First-principles data

When TaRhO4 [I4_1md, no. 109] is calculated with PBEsol's harmonic phonons, and in part a learned potential's expansion of a structure that it relaxed and DFT didn't, the band gap zero-point renormalisation (ZPR) is -244 meV, the band gap shift ΔEg at room temperature with respect to the static-lattice value is -335 meV and the dE_g/dT near 300 K is -0.526 meV/K.